Al4Ga3P7 in I-4m2, tetragonal; PBEsol (remark: without LO-TO splitting); top zone-centre optical mode 479 1/cm
Mo2Ti2CN in Imm2, orthorhombic; PBEsol (remark: without LO-TO splitting); top zone-centre optical mode 697 1/cm
AlB2P2As in Imm2, orthorhombic, at 2.5 GPa; PBEsol (remark: without LO-TO splitting); top zone-centre optical mode 704 1/cm
Al2Ca2Se5 in P-3m1, trigonal; rev-vdW-DF2 (remark: without LO-TO splitting); top zone-centre optical mode 455 1/cm